Calculated properties

When Hf1 S4 V1 in P-6m2 is calculated with HSE06+D3(BJ), the lowest zone-centre optic mode frequency (negative when imaginary) is 32.48 cm^-1.
When Au4 In7 Sn1 in P-43m is calculated with HSE06, the lowest zone-centre optic mode frequency (negative when imaginary) is 54.31 cm^-1.